Simulation summary

With PET-OMat-S+D3(BJ) (machine-learned potential), we obtain for ordered GaTe0.25Se0.75 [Cm, no. 8] (under uniaxial strain of +0.8% in the [010] direction) an E_strained − E_unstrained of 0.390 meV atom⁻¹ and a tension-positive uniaxial stress of 0.591 GPa. With MEAM (force field), we obtain for Ni5CoFe2 [Pmmm, no. 47] (under uniaxial strain of +1.2% in the [001] direction) an E_strained − E_unstrained of 0.945 meV atom⁻¹ and a tension-positive uniaxial stress of 2.259 GPa. With non-SCC DFTB (tight binding), we obtain for silicon(IV) oxide (SiO2) [I41/amd, no. 141] (under uniaxial strain of +0.5% in the [100] direction) an E_strained − E_unstrained of 0.166 meV atom⁻¹ and a tension-positive uniaxial stress of 0.561 GPa. Calculations on In7P3As3Sb [Imm2, no. 44] (+3.38% shear deformation between [100] and [001]) with DFT (r2SCAN) yield an E_strained − E_unstrained of 3.893 meV atom⁻¹ and a σ_shear of 1.308 GPa.